First-principles data

When Ti<sub>8</sub>CN<sub>4</sub> (R-3m) is calculated with HSEsol, the DOS near E<sub>F</sub> (about ±0.4 eV) is 0.411 states/eV per atom.
When a (001)-oriented film of MgHf<sub>4</sub>N<sub>5</sub> (thickness ≈ 9 Å, indexed as {100} in the underlying cubic cell) is calculated with PBEsol, the WF is 2.0 eV.